DFT results

| compound | space group | system | method | remark | result |
|---|---|---|---|---|---|
| (0001) face of beta-Si3N4 carrying 6.0 NH2 sites and 6.0 NH sites per nm² | - | band of the bend of NH bonded to two Si (the highest in wavenumber of 4 such; one mode per cell) at the reacting site after the step N-H* + SiCl4 → N-SiCl3* + HCl, cell covering 1.5 square nanometres | r2SCAN+rVV10 | not checked against measurements; the product may have lower forms | infrared intensity (per cell, field normal to the surface) 120 km/mol |
| amorphous phase of In-Ga-Zn-O with 1:4:1 cation stoichiometry | - | H atom (neighbours Ga at 1.62 Å (which has 3 O), Ga at 1.88 Å (4 O); nearest O at 2.54 and 2.65 Å) at an O vacancy holding one H (charge 0; as H on metal; the missing O was bonded to 3 Ga and 1 Zn; nearest metals Ga at 1.7 Å, Ga at 1.9 Å, Ga at 2.5 Å, Zn at 2.7 Å and Ga at 3.6 Å) | HSE06 on r2SCAN geometries | not checked against measurements; a learned potential made the glass; it may ionize in a larger cell; this form is never the stable one in HSE06 | isotropic ¹H hyperfine coupling 8.5 MHz; principal ¹H hyperfine value (smallest in size) 7.3 MHz; principal ¹H hyperfine value (middle in size) 7.4 MHz; principal ¹H hyperfine value (largest in size) 10.6 MHz |
| CuCl(110) | - | reaction Cu* + NMe3(g) → Cu(NMe3)* at a top Cu atom (originally bonded to 3 Cl), 1.60 nm² cell | HSE06-D3(BJ)//r2SCAN+rVV10 | not checked against measurements; the whole slab distorted, so it may not be the real surface | reaction energy of the ligand's uptake -0.89 eV |
| tetragonal (P42/nmc) HfO2 with Al on 6.25% of the cation sites and Nb on 6.25% of the cation sites | - | clamped to the polar phase's (001) plane at 0% biaxial strain, in its own lowest orientation, one quasi-random Hf28Al2Nb2O64 cell | DFT-r2SCAN | the same calculation in r2SCAN+rVV10 missed its lab check; the tetragonal cell is distorted, and is tetragonal only on average | energy relative to the polar Pca21 film 24.9 meV per formula unit |
| the aqueous cleavage of the Si-N bond of Si(NH2)2(OH)-NHSiH3 (a cluster model of silicon nitride) by water | - | 4 further explicit waters, in pure water, associative path | PBE0-D3(BJ)/SMD//B3LYP-D4 | this method missed its lab check | Gibbs energy of the reactant complex relative to the separated reactants (25 °C) 6.9 kJ/mol; Gibbs energy of the first transition state relative to the separated reactants (Si-O forms, 25 °C) 54.5 kJ/mol; Gibbs energy of the first intermediate relative to the separated reactants (adduct, 25 °C) 49.9 kJ/mol; Gibbs energy of the second transition state relative to the separated reactants (2 H transfers, 25 °C) 47.3 kJ/mol; Gibbs energy of the second intermediate relative to the separated reactants (adduct, 25 °C) -5.3 kJ/mol; Gibbs energy of the third transition state relative to the separated reactants (H transfer, 25 °C) 26.7 kJ/mol |
| HF-aided water scission of the Si-O bond in Si(OH)3-OH, in the aqueous phase | - | extra explicit waters: 3, etchant: 1 M, mechanism: associative | LC-ωPBE-D3(BJ)/SMD//B3LYP-D4 | this method missed its lab check; the change with temperature is unreliable | log10 of the Eyring rate per bond in s⁻¹ (80 °C, 1 mol/L of etchant) -1.0 |
| the gas-phase ion-pair formation e⁻ + WCl5(NHtBu) → WCl5⁻ + NHtBu⁺ (rearranged) + e⁻ | - | - | PBE0-D3(BJ)//ωB97X-D3(BJ) | not checked against measurements | thermochemical threshold energy at 0 K 3.81 eV |
| amorphous InGaZnO4 with 6.9 OH per nm² | - | C atom (in C4H13N2OSn; bonded to 3 H and N; C-N 1.48 Å; one of 2 alike) of the adsorbed product of the step O-Sn(NMe2)3* + H2O → O-Sn(NMe2)2(OH)* + HNMe2 (earlier: Sn(NMe2)4 binds at O-H and loses NMe2 as HNMe2), coverage 0.86 per nm² | PBEsol ΔSCF on r2SCAN+rVV10 geometries | not checked against measurements; one small patch, and a learned potential made the glass; the surface is metastable, as it has a lower form; the product may have lower forms | core-level C 1s binding-energy shift (relative to C bonded to 3 H and N in gaseous Sn(NMe2)4) -0.81 eV |
| α-cristobalite SiO2(101) slab with 4.9 single Si–OH groups per square nanometer of surface | - | reaction Al-O-H* + SiMe3(NMe2) → Al-O-SiMe3* + HNMe2 (next cycle's ligand exchange; following O-H* + AlMe3 → O-AlMe2* + CH4 and then O-AlMe2* + H2O → O-AlMe(OH)* + CH4 and then O-AlMe(OH)* + H2O → O-Al(OH)2* + CH4; the grafted Al is bonded to one O and one OH of the surface), calculated in a cell of 1.63 square nanometers | RPBE//r2SCAN+rVV10 | not checked against measurements; includes a rearrangement of the surface; the starting surface has a lower form | adsorption energy before reaction (negative if bound) -0.15 eV |
| (Sc, Mo) co-doped rutile TiO2 with 2 Sc and 1 Mo on Ti sites in 16 formula units | - | most favourable arrangement found, vanishing stress tensor, Fmm2, reference rutile cell axes with a ≤ b | r2SCAN+rVV10 | not checked against measurements; the rutile cell can't hold a distortion that may lower it; functionals give different space groups; the cell is polar, so this may be a frozen ferroelectric's response; undoped rutile TiO2 comes out much too soft; includes local shifts around the defects | ionic polarization from formal charges 1.7 μC/cm² |
| bare Ti(0001) slab | - | surface Ti atom (bonded to 9 Ti, and to 2 Cl and Mo of the adsorbate; level with the adsorbate-free surface's top heavy atom; one of 2 alike) beside the adsorbed product of the step MoCl5 → MoCl4* + Cl*, at a coverage of 0.84/nm² | PBEsol ΔSCF on r2SCAN+rVV10 geometries | its lab check passed, but had no case like this; the product may have lower forms | core-level Ti 2p3/2 binding energy (from the Fermi level, calibrated to one measured line) 453.67 eV; core-level Ti 2p3/2 binding-energy shift (relative to the substrate's own line) -0.06 eV |
| bare, unpassivated (-111) surface of the monoclinic polymorph of HfO2 | - | O atom (bonded to C; 2.7 Å above the adsorbate-free surface's top heavy atom; one of 2 alike) of intact adsorbed W(CO)6, at a coverage of 0.76/nm² | r2SCAN+rVV10 | - | bond length O-C 1.15 Å |
| reaction 3 Ni(s) + SiH(CH3)3(g) → Ni3Si(s) + 1/2 C(s) + 5/2 CH4(g) | - | - | RPBE//rev-vdW-DF2 | not checked against measurements | electronic reaction energy -2.06 eV; reaction free energy with each gas at 1 bar (200 °C) -2.81 eV; reaction free energy with each gas at 1 bar (300 °C) -2.96 eV; reaction free energy with each gas at 1 bar (400 °C) -3.11 eV |
| Rh(Me-amd)(CO)2 + H2O → RhH(Me-amd)(OH)(CO)2 (oxidative addition, gas phase) | - | Me-amd: N,N'-dimethylacetamidinate | transition-state theory with Eckart tunneling on r2SCAN-D4//ωB97X-D3(BJ) | the same calculation in ωB97M-V missed its lab check on rates; may be far slower at low pressure | log10 of the rate constant in cm³ molecule⁻¹ s⁻¹ (100 °C, high-pressure limit) -33.9; log10 of the rate constant in cm³ molecule⁻¹ s⁻¹ (200 °C, high-pressure limit) -29.6; log10 of the rate constant in cm³ molecule⁻¹ s⁻¹ (300 °C, high-pressure limit) -26.8; log10 of the rate constant in cm³ molecule⁻¹ s⁻¹ (400 °C, high-pressure limit) -24.8 |
| O-vacancy–F complex near the interface of non-crystalline Al2O3 on SnO(001) | - | at a depth of 1.1 Å in amorphous Al2O3 from interface 1 | HSE06+D3(BJ) | one site in one model | net spin moment (charge state -1) 0.00 μB; length of the F atom's shortest bond, to Al (charge state -1) 1.811 Å; intrinsic atomic orbital (IAO) charge of the F atom (charge state -1) -0.50 e |
| dissociation of adsorbed CH3OH into adsorbed CH2OH and H on C2H5-precovered Ru(0001) (5.9 C2H5 per nm²) | - | 1.02 nm² of surface per periodic cell | harmonic transition-state theory on RPBE//rev-vdW-DF2 | the barrier may be too high, as the path starts above the reactants' lowest state | log10 of the backward rate constant in s⁻¹ (300 °C, per site at unit coverages) 7.2; log10 of the reaction probability per collision from the gas (300 °C, if the layer doesn't block it) -19.1 |
| amorphous phase of In-Ga-Zn-O with 5:1:6 cation stoichiometry | - | Zn atom (bonded to 5 O; 2.78 Å from the defect) at an O vacancy holding one H (charge -1; as H on metal; the missing O was bonded to 1 In and 2 Zn; nearest metals Zn at 1.9 Å, Zn at 2.0 Å, In at 2.4 Å, In at 2.7 Å and Zn at 2.8 Å) | DFT-r2SCAN | such values missed their lab check; a learned potential made the glass; metals trap two of the electrons, and in HSE06 such forms are almost never as stable as charge +1 | quadrupole coupling C_Q of ⁶⁷Zn -22.9 MHz; field-gradient asymmetry η 0.68 |
| diamond cubic Si | - | Au-Sn pair (Au(Si)–Sn(Si)), charge 0, spin 1/2, about Cs symmetry, nucleus: Si with 4 Si at 2.36 Å, 3.82 Å from the atom with the most spin, mean of 2 alike | DFT-HSE06 | the isotropic part lacks core polarization | principal ²⁹Si hyperfine value (smallest in size) -16.8 MHz; principal ²⁹Si hyperfine value (middle in size) -17.4 MHz; principal ²⁹Si hyperfine value (largest in size) -29.9 MHz |
| amorphous In-Zn oxide (In:Zn = 5:1) | - | In atom (neighbours O at 2.10, 2.11, 2.16, 2.25 and 2.31 Å; H at 2.02 Å; nearest metal In at 3.23 Å; 2.02 Å from the defect) at an O vacancy holding one H (charge +1; as H on metal; the missing O was bonded to 4 In; nearest metals In at 2.1 Å, In at 2.2 Å, In at 2.2 Å, In at 2.4 Å and In at 3.8 Å) | HSE06 ΔSCF on r2SCAN geometries | not checked against measurements; a learned potential made the glass; includes a lasting rearrangement of the glass; without the cell's charged background, about 0.2 eV higher per unit of positive charge | core-level In 3d binding-energy shift (relative to its element's mean in the defect-free film) 0.00 eV |
| 3C-GaP | - | N-vacancy pair (N(P)–V(P)), charge +3, Cs symmetry, local vibrational mode: the 2nd highest of 3 | DFT-r2SCAN | - | harmonic wavenumber 478 cm-1; harmonic wavenumber (64-site cell, one k-point) 484 cm-1; harmonic wavenumber (¹⁵N in place of ¹⁴N at the defect's N) 464 cm-1 |
| single Pt atom adsorbed on monolayer 1T-ZrS2 | - | - | r2SCAN+rVV10 | this method missed its lab check on barriers | hopping diffusion barrier in the easiest direction 0.661 eV |
| amorphous gallium-zinc oxide (1:1 Ga:Zn) | - | O atom (bonded to 2 Ga and 1 Zn; 2.73 Å from the defect) at interstitial H (charge +1; as a hydroxyl; nearest metals Zn at 2.4 Å, Ga at 2.4 Å, Zn at 2.4 Å, Ga at 2.6 Å and Zn at 3.0 Å) | DFT-r2SCAN | not checked against measurements; a learned potential made the glass; without the cell's charged background, about 0.2 eV higher per unit of positive charge; with the core hole its sign may differ | initial-state O 1s binding-energy shift (relative to its element's mean in the defect-free film) 0.12 eV; initial-state O 1s binding-energy shift (relative to the same atom without the defect) 0.04 eV |
| diffusion of the pair of substitutional S and a vacancy on Si sites along the Σ5 (210)[001] symmetric tilt grain boundary in fluorite NiSi2 | - | - | DFT-r2SCAN | not checked against measurements | migration barrier (along [001]) 1.69 eV; migration barrier (along [1-20]) 1.69 eV; migration barrier in the easiest direction minus the bulk's 0.13 eV; migration barrier in the easiest direction minus the bulk's, plus the segregation energy -0.86 eV |
| Ti2AlC | P63/mmc | interstitial F, most stable site, F next to 3 Al and 2 Ti | DFT-r2SCAN | rough, from a coarse k-mesh | relaxation volume 0.9 Å³ |